{"formula": "bare Ru(0001)", "case": "C atom (in CO; bonded to O, and to Ru of the surface) of the adsorbed product of the step W(CO)6 → W(CO)5* + CO*, coverage 0.99 per nm²", "xc": "r2SCAN+rVV10", "remark": "the product may have lower forms", "C-O bond distance [angstrom]": 1.15, "adsorbate–surface C–Ru bond length [angstrom]": 1.88, "height h above the top non-H atom of the adsorbate-free slab [angstrom]": 2.0}
{"formula": "non-crystalline In₂O₃", "case": "In atom (bonded to 5 O; 3.72 Å from the defect) at interstitial H (charge +1; as a hydroxyl; nearest metals In at 2.5 Å, In at 2.6 Å, In at 2.7 Å, In at 2.8 Å and In at 2.9 Å)", "xc": "r²SCAN", "remark": "not checked against measurements; a learned potential made the glass; without the cell's charged background, about 0.2 eV higher per unit of positive charge; with the core hole its sign may differ", "initial-state ΔBE(In 1s) vs. the In mean in the defect-free film [eV]": -0.07, "defect-induced initial-state shift in the In 1s binding energy of the same atom [eV]": 0.04}
{"formula": "α-quartz SiO₂", "sg": "P3₂21", "case": "zirconium incorporated on the silicon sublattice paired with zirconium incorporated on the silicon sublattice, net spin moment: 1 μB for charge +1, 0 μB for charge 0", "xc": "r²SCAN", "remark": "it has rearranged away from the named sites; the pair isn't bound at some charges; such values missed their lab check", "effective phonon energy ħΩ in charge state +1, along the +1/0 configuration coordinate [meV]": 19, "structural relaxation energy of the q = 0 state from the atomic positions of the q = +1 state [eV]": 1.91, "Huang–Rhys factor S for relaxation in charge state 0 from the geometry of charge state +1": 88, "effective phonon energy ħΩ in charge state 0, along the +1/0 configuration coordinate [meV]": 18, "emission FWHM at 0 K for electron capture in charge state +1 [eV]": 0.58}
{"formula": "F_S/V_S complex (vacancy on the opposite side of the layer) in free-standing monolayer 2H-WS₂", "xc": "dielectric-dependent range-separated hybrid r2SCAN", "stable charge state at midgap Fermi level [e]": 0.00, "maximum stable defect charge q_max [e]": 1, "minimum stable defect charge q_min [e]": -1}
{"formula": "HfSiO₄", "sg": "I4₁/amd", "case": "antimony incorporated on the hafnium sublattice, net spin moment: 1 μB for charge -2, 0 μB for charge -3", "xc": "HSE06", "remark": "one charge is never the lowest (negative U); a lower electronic state was found; one vibration describes it poorly; such values missed their lab check", "Huang–Rhys factor S for relaxation in charge state -2 from the geometry of charge state -3": 79, "effective phonon energy ħΩ in charge state -2, along the -2/-3 configuration coordinate [meV]": 31, "Huang–Rhys factor S for relaxation in charge state -3 from the geometry of charge state -2": 29, "effective phonon energy ħΩ in charge state -3, along the -2/-3 configuration coordinate [meV]": 51, "emission linewidth at 0 K for hole capture by the -3 charge state [eV]": 0.47}
{"formula": "In-Ga-Zn oxide (amorphous, 5:1:3 metal atomic ratio)", "case": "O atom (bonded to 3 In; 3.74 Å from the defect) at interstitial H (charge -1; as a hydroxyl; nearest metals In at 2.3 Å, Zn at 2.5 Å, In at 2.5 Å, In at 2.7 Å and Zn at 3.0 Å)", "xc": "LAK on r2SCAN geometries", "remark": "such values missed their lab check; a learned potential made the glass; metals trap two of the electrons, and in HSE06 such forms are almost never as stable as charge +1; includes a lasting rearrangement of the glass", "nuclear quadrupole coupling constant C_Q of ¹⁷O [MHz]": 5.07}
{"formula": "diamond cubic Si", "case": "silicon self-interstitial, net spin moment: 0 μB for charge +2, 1 μB for charge +1", "xc": "r²SCAN", "remark": "one charge is never the lowest (negative U); such energies were too low in their lab check", "Franck-Condon photoionization energy for electron release from charge +1 [eV]": 0.71, "vertical emission energy for radiative hole capture at charge state +1 [eV]": 0.06}
{"formula": "the reaction MoOCl4* → MoCl4* + O* on Si-terminated Mo3Si(110) precovered with 17.7 Mo per nm²", "case": "1.35 nm² cell", "xc": "RPBE//rev-vdW-DF2", "remark": "an adsorbed state may be short-lived; it may split as it lands; the saddle has no imaginary mode on a rigid slab; a reactant or product has no intact minimum", "activation energy (Ea) relative to the adsorbed reactant state [eV]": 0.14}
{"formula": "gaseous La(NH2)(OiPr)2", "case": "name: amidodiisopropoxolanthanum", "xc": "binary-encounter-Bethe (BEB) theory on Hartree-Fock orbitals with an ωB97M-V threshold", "remark": "not checked against measurements", "electron-impact ionisation rate coefficient for Maxwellian electrons at kT = 2 eV [m³/s]": 6.6e-16, "electron-impact ionisation rate coefficient for Maxwellian electrons at kT = 3 eV [m³/s]": 5.1e-15, "electron-impact ionisation rate coefficient for Maxwellian electrons at kT = 5 eV [m³/s]": 3.3e-14, "electron-impact ionisation rate coefficient for Maxwellian electrons at kT = 10 eV [m³/s]": 1.8e-13}
{"formula": "glassy MgAl₂O₄", "case": "one N2 molecule, static geometry at the minimum-energy site of one simulation cell, centre 1.59 Å from the closest atom of the guest-free glass, closest contact N···Mg = 2.27 Å", "xc": "r2SCAN+rVV10", "remark": "a learned potential made the glass; bonds of the glass change", "net AIM charge on the molecule [e]": -0.14, "molecular bond length [angstrom]": 1.117, "maximum atomic displacement of the glass [angstrom]": 1.91, "E_strain (glass) [eV]": 0.59, "residual strain energy after gas removal [eV]": 0.28}
{"formula": "CuAl₂", "sg": "I4/mcm", "case": "substrate-free layer, 1.1 nm thick, parallel to the (100) plane, 11 atomic planes, both surfaces truncated at the Al plane 1.09 Å above the next Al plane, ordered array of 3.5 H adatoms per nm² on the upper surface, current in the [010] direction at 300 K", "xc": "r²SCAN", "remark": "not checked against measurements; partly reconstructed from the ideal cut", "ballistic Landauer conductance per unit width at μ − EF = -0.2 eV [G₀/nm]": 9.46, "ballistic Landauer conductance per unit width at μ − EF = -0.1 eV [G₀/nm]": 10.1, "ballistic Landauer conductance per unit width at μ − EF = +0.1 eV [G₀/nm]": 8.90, "ballistic Landauer conductance per unit width at μ − EF = +0.2 eV [G₀/nm]": 9.29}
{"formula": "hydroxylated monoclinic ZrO₂ (-111) facet with 4.5 μ-OH groups per nm²", "case": "Cl atom (in Cl3Ti; bonded to Ti, and to Zr of the surface; Cl-Ti 2.36 Å, Cl-surface Zr 2.72 Å) of the adsorbed product of the step O-H* + TiCl4 → O-TiCl3* + HCl, surface coverage 0.75 nm⁻²", "xc": "HSE06 ΔSCF on r2SCAN+rVV10 geometries", "remark": "not checked against measurements; the product may have lower forms", "Cl 2p3/2 binding energy shift relative to Cl bonded to Ti in gas-phase TiCl₄ [eV]": -2.10}